Simulation summary

Cu substituting for Co at the coincidence interface of Si-terminated CoSi2(111) with N-terminated WC-type TaN(0001), one solute atom per 0.86 nm², matched at 7:12 surface cells, rotated by 10.9°, TaN strained by -2.2% and -2.2% / GGA-PBEsol (remark: not checked against measurements; an idealized interface, with no sites tried inside the TaN; a lower structure may exist; the clean interface may be only metastable) / E_seg at the most stable segregation site, relative to a substitutional site in bulk CoSi2 (negative if bound): -0.23 eV
Zn substituting for Co at the Σ11 (113)[1-10] symmetric tilt grain boundary in fluorite CoSi2, substituting for Co 0.2 Å from the boundary plane, one solute atom per 0.94 nm² / r2SCAN meta-GGA (remark: not checked against measurements; the solute relaxes over 1 Å off that site) / segregation energy from substitutional solution in the CoSi2 bulk (negative when the solute is bound): -0.31 eV